Computed values

formula & space group & system & observed & functional & remark & result \\
\hline
Ca1 F6 Mn1 & R$\bar{3}$, rhombohedral & - & - & r2SCAN+U & the magnetic order is undecided & max. atomic moment 2.49 Bohr magnetons; magnetization 0.32 T; energy change from FM to the most stable non-FM ordering 0.0 meV per magnetic atom \\
Ge1 La1 Rh1 & P4/nmm, tetragonal & spin-restricted & - & r2SCAN+rVV10 & - & calculated band-gap energy 0.00 eV \\
Ge1 Ta24 W7 & Fm$\bar{3}$m, cubic & - & - & DFT-r2SCAN & - & cell volume per atom 17.3 Å³ per atom \\
La2 Pb1 Te4 & I$\bar{4}$2d, tetragonal & - & - & DFT-r2SCAN & - & calculated minimum direct band gap 1.58 eV \\
(111) Ag3 Bi1 Te4 surface & C2/m, monoclinic & - & - & r2SCAN+rVV10 & - & surface energy σ 0.47 J m⁻² \\
C1 Si64 & Cmm2, orthorhombic & - & - & DFT-r2SCAN & - & E$_{form}$ 0.06 eV/atom \\
Pt3 Sn2 & P6$_3$/mmc, hexagonal & - & - & DFT-r2SCAN & - & net magnetic moment μ 0.00 μB/atom \\
In1 Sc1 Te3 & Cmc2$_1$, orthorhombic & - & - & DFT-HSE06 & - & calculated minimum direct band gap 1.22 eV \\
Ag2 Nb4 O11 & Cc, monoclinic & - & - & DFT-r2SCAN & - & net magnetic moment μ 0.00 μB/atom \\
Ba2Sc2O5 & Pbam & - & - & a fit to the RPA's screening (on r2SCAN's bands) & - & reciprocal screening length 1.39 Å⁻¹ \\
Ru1 Sc1 Si1 & P$\bar{6}$2m, hexagonal & - & - & r2SCAN+rVV10 & - & E$_{form}$ -0.97 eV/atom \\
ThBe2 & P6/mmm & - & - & r2SCAN+rVV10 & - & net magnetic moment μ 0.00 μB/atom \\
perovskite LaTiO$_3$ & Pnma, orthorhombic & - & ordered moment 0.46 μB (orthorhombic, for Ti); LaTiO3 (phase not stated): saturation moment per atom 0.0014 μB (polycrystal, 4.2 K, weak ferromagnet, approximate value) & r2SCAN+U & - & max. atomic moment 0.65 Bohr magnetons; magnetization 0.00 T; energy change from FM to the most stable non-FM ordering -7 meV per magnetic atom \\
Zr2MnFe3 & R-3m & - & - & DFT-r2SCAN & - & net magnetic moment μ 1.18 μB/atom \\
AuIn16Ge16Te47 & Cm & - & - & r2SCAN+rVV10 & - & ρ 6.02 g/cm³; E$_{hull}$ (compound itself excluded from the hull) 17 meV/atom; energy of cohesion 3.11 eV/atom; DOS at the Fermi level 0.00 per eV per atom \\
ScO2 & C2/m & - & - & DFT-r2SCAN & - & self-trapped hole (STH) level above E$_v$ 1.65 eV; energy gain upon hole self-trapping 0.615 eV \\